| Formula | Space group | Case | Theory | Specific surface energy [J/m2] |
|---|---|---|---|---|
| Zr4As2O13 | C2 | (20-1) surface | r²SCAN | 0.63 |